r²SCAN predicts that the complex formed by Ba at the Hf position and Lu at the Hf position in monoclinic hafnium oxide has a metastable ε(3-/2-) − Ev of 1.25 eV.